Sr2InRhO6 (P2_1/c) / r2SCAN meta-GGA / distance to the next valence band of its spin 0.00 eV
GdSbO4 (P2_1/c) / r2SCAN meta-GGA / distance to the next valence band of its spin 0.00 eV